Calculated properties

* α-cristobalite SiO2(101) with 4.9 NH2 per nm², reaction N-H* + HfCl4 → N-HfCl3* + HCl (first ligand exchange), 1.63 nm² cell: r2SCAN+rVV10 (remark: the surface is metastable, as it has a lower form) zero-point energy correction to the activation energy from the adsorbed state -0.16 eV, zero-point correction to E_TS, with the separated reactants as the zero of energy -0.09 eV, zero-point energy correction to the adsorption energy before reaction 0.06 eV, ΔE_ZPE of the overall reaction, from separated reactants to separated products -0.11 eV
* otherwise clean pseudomorphic Si0.75Ge0.25(001)-2×1 on Si (−1.0% in-plane strain), reaction H* + H* → H2(g) (recombinative desorption) at the two atoms of one dimer (Ge-H and Ge-H), 2.36 nm² cell: r2SCAN+rVV10 (remark: one random arrangement of the alloy; other bonds change too; the surface rearranged as it relaxed) ΔZPE‡ -0.11 eV, ZPE correction to the reaction energy, with separated products as the final state -0.14 eV
* otherwise bare Ge(001)-(2×1) strained +1.5% in plane, reaction BH2* → BH* + H* (decomposition of an adsorbed fragment; the group's H moves to a surface Ge atom that is three or more bonds from its site, and its B atom bonds to a surface Ge atom that is bonded to its site) at the two atoms of one dimer (Ge-BH2 and Ge-H), 2.64 nm² cell: r2SCAN+rVV10 (remark: the surface rearranged as it relaxed) ΔZPE‡ -0.12 eV, change in zero-point energy on reaction -0.05 eV
* Si(100)-2×1 slab with one NH2 on every dimer atom on one side of the row and one H on every dimer atom on the other, reaction N-H* + Si2Cl6 → N-Si(SiCl3)Cl2* + HCl (first ligand exchange; SiCl3 = trichlorosilyl), 1.18 nm² cell: r2SCAN+rVV10 zero-point energy correction to the activation barrier from the adsorbed state -0.10 eV, ΔZPE‡ relative to the separated reactants -0.01 eV, zero-point energy correction to the adsorption energy before reaction 0.10 eV, zero-point contribution to the reaction energy, with reactants and products each at infinite separation -0.10 eV
* fivefold site of ScF3(100), ligand transfer F* + SiCl2(CH3)2 → Cl* + SiFCl(CH3)2, which hands Cl to a top Sc atom (originally bonded to 5 F), 1.62 nm² cell: r2SCAN+rVV10 zero-point correction to the activation barrier from the adsorbed state 0.04 eV, ZPE(TS) − ZPE(separated reactants) 0.08 eV, zero-point correction to the adsorption energy before reaction 0.04 eV, zero-point contribution to the reaction energy with reactants and products both at infinite separation 0.01 eV
* (100) surface of Si0.5Ge0.5 whose dimers each carry OH on silicon and H on germanium, on alternate sides of the row, etch step (*Ge)(*GeH)(*Si)Si(OH) + H2O(g) + H2O(g) → (*Ge)(*Si)Si(OH)2 + *GeH2 + H2O(g) (H2O breaking the Si-Ge dimer bond, with a second H2O as the proton's relay), at the Si that starts bonded to O at 1.66, Si at 2.36, Ge at 2.40 and Ge at 2.46 Å, whose 2.46 Å bond breaks, 1.22 nm² cell: r2SCAN+rVV10 (remark: one random arrangement of the alloy) ZPE correction to the activation energy from the adsorbed state -0.05 eV, ZPE correction to E_TS (referenced to the separated reactants) 0.13 eV, zero-point contribution to the pre-reaction co-adsorption energy of the two molecules 0.18 eV, ZPE contribution to the overall reaction energy (reactants and products both separated) 0.00 eV
* AlN(0001), with three F for every four top Al atoms, etch step *AlF2 + HCl(g) → *AlF2-Cl + H (on 1 N) (HCl splitting its H-Cl bond), 1.00 nm² cell: r2SCAN+rVV10 (remark: the polar slab has an unscreened field; the saddle covers only a later part of the step) zero-point correction to the activation barrier from the adsorbed state -0.05 eV, ZPE(TS) − ZPE(separated reactants) 0.02 eV
* fluorinated β-Ga2O3(010) with 11.6 F/nm², ligand transfer F* + SiCl4 → Cl* + SiFCl3, which hands Cl to a top Ga atom (originally bonded to 3 F and 2 O; already with 1 Cl in place of as many F), 1.37 nm² cell: r2SCAN+rVV10 (remark: the surface is metastable, as it has a lower form) zero-point correction to the activation barrier from the adsorbed state -0.01 eV, ZPE(TS) − ZPE(separated reactants) 0.01 eV, zero-point correction to the adsorption energy before reaction 0.02 eV, zero-point contribution to the reaction energy with reactants and products both at infinite separation 0.01 eV
* Ge0.875Sn0.125(001)-2×1 with H surface coverage, in-plane lattice constant fixed to that of Ge (ε = −1.9%), reaction H* + H* → H2(g) (recombinative desorption) at neighbouring atoms of two dimers in one row (Ge-H and Ge-H), 2.56 nm² cell: r2SCAN+rVV10 (remark: one random arrangement of the alloy) ΔZPE‡ -0.05 eV, ZPE correction to the reaction energy, with separated products as the final state -0.14 eV
* bare Ru(0001) surface, reaction BH3 → BH2* + H* (dissociative adsorption), 1.01 nm² cell: r2SCAN+rVV10 zero-point energy correction to the activation energy from the adsorbed state -0.09 eV, zero-point correction to E_TS, with the separated reactants as the zero of energy -0.05 eV, zero-point energy correction to the adsorption energy before reaction 0.04 eV, change in the product's energy relative to the separated reactants on including ZPE -0.03 eV
* hydroxylated HfO2 (monoclinic) (-111), 2.3 terminal + 2.3 bridging OH/nm^2, reaction O-H* + O-HfBr3* → (O)2HfBr2* + HBr (later ligand exchange; following O-H* + HfBr4 → O-HfBr3* + HBr; the grafted Hf is bonded to two O and one OH of the surface), 1.31 nm² cell: r2SCAN+rVV10 (remark: other bonds change too; the saddle may be that of another motion) ΔZPE‡ -0.10 eV
* Al0.25Ga0.75N(10-10) clean surface, reaction NH3(g) → NH2* + H* (dissociative adsorption; NH2 goes to the Ga atom and H to the N atom) at two bonded surface atoms (bare Ga and bare N), 1.29 nm² cell: r2SCAN+rVV10 (remark: one random arrangement of the alloy; the adsorbed state is at another site) zero-point energy correction to the activation energy from the adsorbed state -0.15 eV, zero-point energy correction to the adsorption energy before reaction 0.12 eV
* amorphous Si3N4 with 4.3 NH2 and 4.3 NH per nm², etch step (*N)2SiF2 + H2O(g) → (*N)SiF2(OH) + *NH (H2O breaking the Si-N back bond; once the site has reacted with 1 HF; the site also has a dative bond to *NH), at the Si that starts bonded to F at 1.64, F at 1.68, N at 1.86, N at 1.96 and N at 1.97 Å, whose 1.96 Å bond breaks, 1.16 nm² cell: r2SCAN+rVV10 (remark: one patch of a glass that a learned potential made; one site of one small amorphous model; the saddle covers only a later part of the step; the surface is metastable, as it has a lower form) ZPE correction to the activation energy from the adsorbed state -0.02 eV, ZPE correction to E_TS (referenced to the separated reactants) 0.06 eV
* bare Ir(111), reaction F* + H* → HF (ligand's removal by adsorbed hydrogen; following HF → F* + H*), 1.02 nm² cell: r2SCAN+rVV10 ZPE correction to the activation barrier, measured from the start of the path -0.09 eV, ZPE correction to the reaction energy, with separated products as the final state 0.05 eV
* bare Mo(110) surface, reaction MoO2Cl2 → MoOCl2* + O* (dissociative adsorption), 1.12 nm² cell: r2SCAN+rVV10 (remark: other bonds change too) ZPE correction to the activation barrier, measured from the start of the path -0.02 eV, zero-point correction to E_TS, with the separated reactants as the zero of energy -0.02 eV, change in the product's energy relative to the separated reactants on including ZPE 0.01 eV
* clean GaN(000-1)-(2×2) with Ga adatoms, reaction GaCl3(g) → GaCl2* + Cl* (dissociative adsorption; GaCl2 goes to the N rest atom and Cl to the Ga adatom) at an adatom and the nearest rest atom (bare Ga and bare N), 1.05 nm² cell: r2SCAN+rVV10 zero-point energy correction to the activation energy from the adsorbed state -0.01 eV, zero-point correction to E_TS, with the separated reactants as the zero of energy 0.02 eV, zero-point energy correction to the adsorption energy before reaction 0.03 eV, change in the product's energy relative to the separated reactants on including ZPE 0.03 eV